{"compound": "Ba5P", "space_group": "P4/mmm, No. 123", "method": "r2SCAN meta-GGA", "electrons per atom (filled shells, Ba 5p)": 6.0, "band centre from the Fermi level (filled shells, Ba 5p) [eV]": -14.59, "electrons per atom (filled shells, P 3p)": 4.9, "band centre from the Fermi level (filled shells, P 3p) [eV]": -1.76}
{"compound": "Ga2Co7Y3", "space_group": "R-3m, No. 166", "method": "r2SCAN meta-GGA", "electrons per atom (filled shells, Y 4d)": 2.3, "band centre from the Fermi level (filled shells, Y 4d) [eV]": -2.35, "electrons per atom (filled shells, Co 3d)": 7.8, "band centre from the Fermi level (filled shells, Co 3d) [eV]": -2.24, "electrons per atom (filled shells, Ga 4s)": 1.2, "band centre from the Fermi level (filled shells, Ga 4s) [eV]": -7.09}
{"compound": "AlGaCu4Ti2", "space_group": "P4/mmm, No. 123", "method": "r2SCAN meta-GGA", "electrons per atom (filled shells, Ga 4p)": 3.0, "band centre from the Fermi level (filled shells, Ga 4p) [eV]": -3.79, "electrons per atom (filled shells, Al 3p)": 2.9, "band centre from the Fermi level (filled shells, Al 3p) [eV]": -3.72}
{"compound": "Ag2Ca2Si", "space_group": "Immm, No. 71", "method": "r2SCAN meta-GGA", "electrons per atom (filled shells, Ag 4d)": 9.8, "band centre from the Fermi level (filled shells, Ag 4d) [eV]": -5.57, "electrons per atom (filled shells, Si 3p)": 4.0, "band centre from the Fermi level (filled shells, Si 3p) [eV]": -2.44}
{"compound": "OsGaLi4O6", "space_group": "C2, No. 5", "method": "r2SCAN meta-GGA", "electrons per atom (filled shells, O 2p)": 5.1, "band centre from the valence band top (filled shells, O 2p) [eV]": -3.56}
{"compound": "Ga2Ni2Mg3", "space_group": "Pbcm, No. 57", "method": "r2SCAN meta-GGA", "electrons per atom (filled shells, Ni 3d)": 9.0, "band centre from the Fermi level (filled shells, Ni 3d) [eV]": -1.77, "electrons per atom (filled shells, Ga 4s)": 1.5, "band centre from the Fermi level (filled shells, Ga 4s) [eV]": -6.63, "electrons per atom (filled shells, Ga 4p)": 3.2, "band centre from the Fermi level (filled shells, Ga 4p) [eV]": -2.77}
{"compound": "NbPuO4", "space_group": "C2/c, No. 15", "method": "r2SCAN+U", "electrons per atom (filled shells, O 2p)": 4.8, "band centre from the valence band top (filled shells, O 2p) [eV]": -4.59}
{"compound": "Sc5CuTe8", "space_group": "F-43m, No. 216", "method": "r2SCAN+rVV10", "electrons per atom (filled shells, Te 5p)": 4.7, "band centre from the valence band top (filled shells, Te 5p) [eV]": -2.34}
{"compound": "Zn5Ni5La2", "space_group": "Pmmm, No. 47", "method": "r2SCAN meta-GGA", "electrons per atom (filled shells, Zn 3d)": 10, "band centre from the Fermi level (filled shells, Zn 3d) [eV]": -7.45}
{"compound": "Ba2Pt6BP", "space_group": "R-3m", "method": "r2SCAN meta-GGA", "electrons per atom (filled shells, P 3p)": 3.7, "band centre from the Fermi level (filled shells, P 3p) [eV]": -5.10}
{"compound": "HgBa6Te3I2", "space_group": "C2/m, No. 12", "method": "r2SCAN+rVV10", "electrons per atom (filled shells, Te 5p)": 5.4, "band centre from the Fermi level (filled shells, Te 5p) [eV]": -3.34, "electrons per atom (filled shells, I 5p)": 5.7, "band centre from the Fermi level (filled shells, I 5p) [eV]": -5.35}
{"compound": "Sn7In2Ba2", "space_group": "C2/m, No. 12", "method": "r2SCAN meta-GGA", "electrons per atom (filled shells, Ba 5p)": 6.0, "band centre from the Fermi level (filled shells, Ba 5p) [eV]": -13.89, "electrons per atom (filled shells, In 5s)": 1.5, "band centre from the Fermi level (filled shells, In 5s) [eV]": -4.56, "electrons per atom (filled shells, In 5p)": 1.8, "band centre from the Fermi level (filled shells, In 5p) [eV]": -2.84}
{"compound": "MoFeO4Cl", "space_group": "P4/nmm, No. 129", "method": "r2SCAN+U", "electrons per atom (filled shells, Fe 3d)": 5.6, "band centre from the valence band top (filled shells, Fe 3d) [eV]": -5.42, "electrons per atom (filled shells, Mo 4d)": 3.3, "band centre from the valence band top (filled shells, Mo 4d) [eV]": -3.82, "electrons per atom (filled shells, O 2p)": 4.8, "band centre from the valence band top (filled shells, O 2p) [eV]": -2.28}
{"compound": "CsTlS2O8", "space_group": "P-3, No. 147", "method": "r2SCAN meta-GGA", "electrons per atom (filled shells, S 3p)": 1.2, "band centre from the valence band top (filled shells, S 3p) [eV]": -5.76, "electrons per atom (filled shells, O 2p)": 4.9, "band centre from the valence band top (filled shells, O 2p) [eV]": -2.60}
{"compound": "Sn3PtRh2Y3", "space_group": "P-62m, No. 189", "method": "r2SCAN meta-GGA", "electrons per atom (filled shells, Y 4d)": 2.1, "band centre from the Fermi level (filled shells, Y 4d) [eV]": -2.40, "electrons per atom (filled shells, Rh 4d)": 8.5, "band centre from the Fermi level (filled shells, Rh 4d) [eV]": -2.22, "electrons per atom (filled shells, Pt 5d)": 9.0, "band centre from the Fermi level (filled shells, Pt 5d) [eV]": -3.84}
{"compound": "C7H5FN2S", "space_group": "P21/c, No. 14", "method": "r2SCAN+rVV10", "electrons per atom (filled shells, S 3p)": 3.9, "band centre from the valence band top (filled shells, S 3p) [eV]": -3.86, "electrons per atom (filled shells, F 2p)": 5.3, "band centre from the valence band top (filled shells, F 2p) [eV]": -6.30}
{"compound": "CsCO2F", "space_group": "P21/m", "method": "r2SCAN meta-GGA", "electrons per atom (filled shells, Cs 5p)": 6.0, "band centre from the valence band top (filled shells, Cs 5p) [eV]": -5.57, "electrons per atom (filled shells, C 2p)": 1.5, "band centre from the valence band top (filled shells, C 2p) [eV]": -5.43, "electrons per atom (filled shells, O 2p)": 4.7, "band centre from the valence band top (filled shells, O 2p) [eV]": -2.45}
{"compound": "YCaS2", "space_group": "P63/mmc, No. 194", "method": "r2SCAN meta-GGA", "electrons per atom (filled shells, Y 4d)": 2.1, "electrons per atom (filled shells, S 3p)": 5.0, "band centre from the Fermi level (filled shells, S 3p) [eV]": -5.06}
{"compound": "RuCoLa2O8", "space_group": "P-1, No. 2", "method": "r2SCAN+U", "electrons per atom (filled shells, La 5d)": 1.1, "band centre from the valence band top (filled shells, La 5d) [eV]": -3.11, "electrons per atom (filled shells, La 4f)": 0.2, "band centre from the valence band top (filled shells, La 4f) [eV]": -2.01, "electrons per atom (filled shells, Co 3d)": 7.0, "band centre from the valence band top (filled shells, Co 3d) [eV]": -3.45}
{"compound": "GaIn5Mg2", "space_group": "Cmcm, No. 63", "method": "r2SCAN meta-GGA", "electrons per atom (filled shells, Ga 4p)": 2.6, "band centre from the Fermi level (filled shells, Ga 4p) [eV]": -3.20}
{"compound": "Mn12La2P7", "space_group": "P-6, No. 174", "method": "r2SCAN meta-GGA", "electrons per atom (filled shells, P 3p)": 4.0, "band centre from the Fermi level (filled shells, P 3p) [eV]": -4.59}
{"compound": "CaYRh2", "space_group": "Fm-3m", "method": "r2SCAN meta-GGA", "electrons per atom (filled shells, Y 4d)": 2.0, "band centre from the Fermi level (filled shells, Y 4d) [eV]": -2.22, "electrons per atom (filled shells, Rh 4d)": 8.7, "band centre from the Fermi level (filled shells, Rh 4d) [eV]": -1.96}
{"compound": "InAg2Nd", "space_group": "Fm-3m, No. 225", "method": "r2SCAN meta-GGA", "electrons per atom (filled shells, In 5p)": 2.6, "band centre from the Fermi level (filled shells, In 5p) [eV]": -2.10}
{"compound": "V2InCl6", "space_group": "P-31m, No. 162", "method": "r2SCAN+U+rVV10", "electrons per atom (filled shells, In 5s)": 1.5, "band centre from the Fermi level (filled shells, In 5s) [eV]": -3.52, "electrons per atom (filled shells, In 5p)": 1.1, "electrons per atom (filled shells, V 3d)": 3.6, "band centre from the Fermi level (filled shells, V 3d) [eV]": -1.46, "electrons per atom (filled shells, Cl 3p)": 5.5}